DFT results

tetragonal HfTaAl2 (P4/mmm, tetragonal)
functional: HSE12
remark: doubtful
⟨vF⟩: 7.430 10⁵ m/s

Ca2CuB (R3m)
functional: PBEsol
remark: doubtful
⟨vF⟩: 3.123 10⁵ m/s
c-axis resistivity–mean free path product: 35.01 10⁻¹⁶ Ω m²

tetragonal Y2PdAg (P4/mmm, tetragonal), under biaxial strain of +1% in the (110) plane
functional: LDA
remark: doubtful
⟨vF⟩: 4.623 10⁵ m/s

orthorhombic CuPtAl2 (Cmmm, orthorhombic)
functional: WC
remark: doubtful
⟨vF⟩: 10.45 10⁵ m/s

tetragonal Ni2CuGa (P4/mmm, tetragonal), [110]–[001] shear strain: +6.75%
functional: PBEsol
remark: doubtful
⟨vF⟩: 3.801 10⁵ m/s

SrMgAu2 (P4/mmm), on the lattice of CaMgAu2
functional: AM05
remark: doubtful
⟨vF⟩: 6.903 10⁵ m/s

tetragonal SnTe (P42/mmc, tetragonal)
functional: LDA
remark: doubtful
⟨vF⟩: 5.860 10⁵ m/s

W2IrCu (Cmmm)
functional: optB88-vdW
remark: doubtful
⟨vF⟩: 4.402 10⁵ m/s

BaPt3 (R-3m)
functional: r2SCAN
remark: doubtful
⟨vF⟩: 6.012 10⁵ m/s

tetragonal Cu2GaSi (P4/mmm, tetragonal), constrained to the Ni2GaSi lattice
functional: HSE06
remark: doubtful
⟨vF⟩: 10.39 10⁵ m/s

PtCoO2 delafossite, under biaxial strain of +1.2% in the (0001) plane
functional: PBEsol
⟨vF⟩: 6.752 10⁵ m/s
E_strain: 3.965 meV atom⁻¹
mean in-plane stress σ∥ (positive = tensile): 5.234 GPa

cubic CoPd3 (Pm-3m, cubic)
functional: r²SCAN+rVV10
remark: doubtful
⟨vF⟩: 2.304 10⁵ m/s

tetragonal Al2ScSn (P4/mmm, tetragonal), constrained to the Mg2ScSn lattice
functional: SOGGA
remark: doubtful
⟨vF⟩: 5.589 10⁵ m/s

L12 Cu3Ag (Pm-3m)
functional: OFR2
remark: doubtful
⟨vF⟩: 8.520 10⁵ m/s

YO (P63/mmc)
functional: MS-B86bl
remark: doubtful
⟨vF⟩: 3.725 10⁵ m/s

cubic Mg3Ca (Pm-3m, cubic)
functional: PBEsol
remark: doubtful
⟨vF⟩: 7.207 10⁵ m/s

rhombohedral RuCuAl2 (R3m, rhombohedral)
functional: HSE06
remark: doubtful
⟨vF⟩: 6.697 10⁵ m/s

cubic MgScPtRh (F-43m, cubic)
functional: LDA
⟨vF⟩: 4.162 10⁵ m/s
shear modulus (VRH average): 42.17 GPa
VRH Young's modulus: 116.2 GPa
c11: 179.2 GPa
c12: 147.2 GPa
c44: 78.83 GPa

tetragonal MgScCuPt (P4mm, tetragonal)
functional: PBEsol
remark: doubtful
⟨vF⟩: 5.547 10⁵ m/s

trigonal Zr2C (P-3m1, trigonal)
functional: optB88-vdW
remark: doubtful
⟨vF⟩: 2.833 10⁵ m/s

tetragonal LaEr2Tl (P4/mmm, tetragonal)
functional: PBEsol
⟨vF⟩: 0.800 10⁵ m/s
spin polarization near EF: -77.82 %
largest on-site spin moment: 2.460 Bohr magnetons

orthorhombic ordered YIn0.5Al0.5 (Amm2, orthorhombic), constrained to the Y2InSn lattice
functional: r²SCAN+rVV10
remark: doubtful
⟨vF⟩: 2.937 10⁵ m/s

cubic CaCd2In (Fm-3m, cubic), constrained to the CaAg2In lattice
functional: r²SCAN-L
remark: doubtful
⟨vF⟩: 10.45 10⁵ m/s

monoclinic PtAu3 (C2/m, monoclinic), under biaxial strain of +2.4% in the (001) plane
functional: r²SCAN+SOC
⟨vF⟩: 7.450 10⁵ m/s

α-Co (P63/mmc, hexagonal)
functional: LDA (VWN)
remark: doubtful
⟨vF⟩: 3.395 10⁵ m/s

orthorhombic YRhC2 (Amm2, orthorhombic)
functional: LDA
remark: doubtful
⟨vF⟩: 3.520 10⁵ m/s

hcp Au (P63/mmc, hexagonal)
functional: HSE06
remark: doubtful
⟨vF⟩: 14.27 10⁵ m/s

cubic La2PdCu (Fm-3m, cubic)
functional: BEEF-vdW
remark: doubtful
⟨vF⟩: 3.409 10⁵ m/s

orthorhombic TaPt (Pmma, orthorhombic)
functional: HSE06
⟨vF⟩: 4.712 10⁵ m/s
shear modulus (VRH average): 91.53 GPa
VRH Young's modulus: 246.6 GPa
polycrystalline Poisson's ratio ν (Hill average): 0.347
longitudinal wave velocity of the polycrystalline aggregate: 4.487 km/s
isotropic aggregate VS: 2.172 km/s

L12 Ni3Ge (Pm-3m, cubic)
functional: r2SCAN
⟨vF⟩: 1.517 10⁵ m/s

tetragonal AgSbSn (I4mm, tetragonal)
functional: LDA
remark: doubtful
⟨vF⟩: 8.817 10⁵ m/s

W2RuNi (Pmm2), -1% uniaxial strain along [001]
functional: r2SCAN
⟨vF⟩: 3.671 10⁵ m/s
E_strain: 1.518 meV atom⁻¹
σ_uniaxial (tensile > 0): -3.384 GPa